Task: estimate the scalar-relativistic CCSD(T) result for the isolated neutral Sr–W diatomic system (lowest electronic state found, head-on collision, by centre-of-mass energy) (remark: not checked against measurements; lacks spin-orbit coupling, which matters here; less sure, as one determinant describes the pair poorly).
Answer: classical turning point at 1 eV 2.282 Å and classical turning point at 3 eV 2.005 Å

Q: What does scalar-relativistic PBE0 give for the isolated neutral B–Ni diatomic system (lowest electronic state found, head-on collision, by centre-of-mass energy) (remark: not checked against measurements)?
A: The classical turning point at 1 eV is 1.244 Å, the classical turning point at 3 eV is 1.180 Å, the classical turning point at 10 eV is 1.044 Å, the classical turning point at 30 eV is 0.873 Å, the classical turning point at 100 eV is 0.677 Å and the classical turning point at 300 eV is 0.501 Å.

Q: What does scalar-relativistic CCSD(T) give for the isolated neutral F–W diatomic system (lowest electronic state found, head-on collision, by centre-of-mass energy) (remark: not checked against measurements; lacks spin-orbit coupling, which matters here)?
A: The classical turning point at 1 eV is 1.410 Å, the classical turning point at 3 eV is 1.365 Å, the classical turning point at 10 eV is 1.259 Å, the classical turning point at 30 eV is 1.104 Å and the classical turning point at 100 eV is 0.890 Å.

Q: What does scalar-relativistic MP2 give for the isolated neutral Co–Ta diatomic system (lowest electronic state found, head-on collision, by centre-of-mass energy) (remark: not checked against measurements)?
A: The classical turning point at 300 eV is 0.840 Å.

Q: What does scalar-relativistic PBE0 give for the isolated neutral F–Co diatomic system (lowest electronic state found, head-on collision, by centre-of-mass energy) (remark: not checked against measurements)?
A: The classical turning point at 1 eV is 1.304 Å, the classical turning point at 3 eV is 1.255 Å, the classical turning point at 10 eV is 1.144 Å, the classical turning point at 30 eV is 0.986 Å, the classical turning point at 100 eV is 0.763 Å and the classical turning point at 300 eV is 0.567 Å.

Q: What does scalar-relativistic PBE0 give for the isolated neutral Ar–Fe diatomic system (lowest electronic state found, head-on collision, by centre-of-mass energy) (remark: not checked against measurements)?
A: The classical turning point at 1 eV is 2.145 Å, the classical turning point at 3 eV is 1.802 Å, the classical turning point at 10 eV is 1.485 Å, the classical turning point at 30 eV is 1.205 Å, the classical turning point at 100 eV is 0.908 Å and the classical turning point at 300 eV is 0.693 Å.

Task: estimate the scalar-relativistic LDA result for an isolated pair of neutral Co and In atoms (lowest electronic state found, head-on collision, by centre-of-mass energy) (remark: not checked against measurements).
Answer: classical turning point at 1000 eV 0.612 Å and classical turning point at 3000 eV 0.440 Å

Q: What does scalar-relativistic MP2 give for an isolated pair of neutral Mo and Ba atoms (lowest electronic state found, head-on collision, by centre-of-mass energy) (remark: not checked against measurements)?
A: The classical turning point at 10 eV is 1.732 Å, the classical turning point at 30 eV is 1.514 Å, the classical turning point at 100 eV is 1.238 Å, the classical turning point at 300 eV is 0.976 Å, the classical turning point at 1000 eV is 0.714 Å and the classical turning point at 3000 eV is 0.514 Å.